DFT results

LaBiTe (space group Pnma), Zr substituting for La, 1 in 8 by DFT (r2SCAN) -> cell length a 8.090 Å, lattice constant b 4.389 Å, c 11.02 Å, average of the 9 shortest interatomic distances from the doping site 3.295 Å, change in cell volume per atom -2.153 %
Mn (manganese) (space group I-43m, cubic), Cu_Mn center (site 1 of 4), substituted fraction x = 1/29 by MACE-MPA-0 (machine-learned potential) -> ΔE_sub 0.60 eV
ZrGe3S2Se6 (space group P1, triclinic) by r²SCAN+D3(BJ) (remark: doubtful: it includes the strain energy of another functional's geometry) -> mixing energy relative to Zr2SSe3 and Ge2SSe3 in the P-1 structure 65.66 meV per atom
LaRuRhAs2 (space group I-4m2, tetragonal), neutral Rh_La center, 25-atom host supercell, chemical potentials taken from the elemental phases by DFT (r2SCAN) -> E_f 3.47 eV
B8 magnesium telluride, Bi_Mg center, substituted fraction x = 1/24 by SCAN+rVV10 (remark: doubtful: it includes the strain energy of another functional's geometry) -> ΔE_sub 3.12 eV
Sc2FeAg(110) slab (space group P4/mmm, tetragonal), 4.4 Å thick film by DFT (LDA) (remark: doubtful) -> E_vac − E_F 3.25 eV
YAg5 (space group F-43m, cubic), neutral Ag_Y center, periodic cell with 24 atoms by DFT-PBEsol -> D(E) averaged from about 0.4 eV below to about 0.4 eV above E_F 0.439 states/eV per atom
PtSeTe(001) slab (space group P2_1/m, monoclinic), 13.6 Å thick film by rev-vdW-DF2 (remark: doubtful: it includes the strain energy of another functional's geometry) -> surface formation energy 0.85 J m-2
Hf2Rh6C(111) slab (space group Fm-3m, cubic), 9.2 Å thick film by hybrid DFT (HSE06) -> computed band gap 0.00 eV
Mg5Ga4Al4 (space group P-1, triclinic), neutral V_Ga center, periodic cell with 26 atoms by optB88-vdW -> D(E) averaged from about 0.4 eV below to about 0.4 eV above E_F 0.410 states/eV per atom
YRu2Ga2C (space group P4/mmm, tetragonal), neutral V_Ga center, 24-atom host supercell, chemical potentials taken from the elemental phases by hybrid DFT (HSE06) (remark: doubtful: it includes the strain energy of another functional's geometry) -> E_f 1.44 eV
TaW2 (space group P6_3/mmc, hexagonal) by r²SCAN-L -> computed band gap 0.00 eV
Y2Ni12P7 (space group P-6, hexagonal), Cl_P center (3-fold site), substituted fraction x = 1/14 by DFT (r2SCAN) -> cell length a 9.051 Å, c 3.682 Å, average of the 3 shortest interatomic distances from the doping site 2.431 Å, change in cell volume per atom 1.964 %
ScNb2B6(10-10) slab (space group P6/mmm, hexagonal), 13.9 Å thick film by r²SCAN+D3(BJ) -> surface formation energy 4.10 J m-2
YPd2Ga, (100) film, about 7 Å thick, with In for the outermost Ga by DFT-PBEsol -> E_vac − E_F 4.41 eV
cubic gallium arsenide, Te_Ga center, substituted fraction x = 1/27 by DFT (LDA) (remark: doubtful: it includes the strain energy of another functional's geometry) -> ΔE_sub 2.98 eV
MgAl2GeO6(010) slab (space group C2/c, monoclinic), 10.2 Å thick film by hybrid DFT (HSE06) -> computed minimum direct band gap 3.795 eV
ThNAt (space group P4/nmm, tetragonal), 2D slab, 2-layer by r²SCAN+rVV10 -> electron affinity 2.84 eV
MgScGa (space group P-62m, hexagonal) by MACE-MPA-0 (machine-learned potential) -> c44 65.37 GPa, Poisson's ratio from the Hill-averaged bulk and shear moduli 0.234, polycrystalline P-wave velocity 5.736 km/s, v_t (polycrystal) 3.378 km/s, Debye temperature (elastic) 409.5 K
Hf4S4SeTe3 (space group P1), P substituting for Te (site 3 of 3), 1 in 6 by r²SCAN-L (remark: doubtful: it includes the strain energy of another functional's geometry) -> ΔE_sub 0.88 eV
MgNbCo2, (110) film, about 11 Å thick, with In for the outermost Mg by DFT-PBEsol -> average nearest-neighbor distance 2.499 Å, vertical height h between the lowest and highest atoms 9.159 Å, nearest-neighbour separation between a substitutional atom and the host film 2.664 Å
ordered MoSSe0.75Te0.25 (space group Cm, monoclinic), neutral Te_Mo center (site 1 of 4), 24-atom host supercell, chemical potentials taken from the elemental phases by r²SCAN+D3(BJ) -> E_f 6.00 eV
ordered Ge0.125Si0.875 (space group P1, triclinic), neutral V_Si center (site 1 of 14), 32-atom cell, Si-rich growth conditions by hybrid DFT (HSE06) (remark: doubtful: it includes the strain energy of another functional's geometry) -> E_f 4.16 eV
BaSrTe2 (space group R-3m) by DFT-PBEsol -> volume 38.9 Å³/atom